DFT results

[r2SCAN+U+rVV10] SnMo2O6 (P21/c): computed band gap = 0.18 eV
[r2SCAN+rVV10] PmTaBr8 (P-1) (remark: 4f levels left out): computed band gap = 2.21 eV
[r2SCAN+rVV10] TaFeRuAl (F-43m): computed band gap = 0.48 eV
[r2SCAN+U] Cu2NiV2O8 (C2/m): computed band gap = 1.11 eV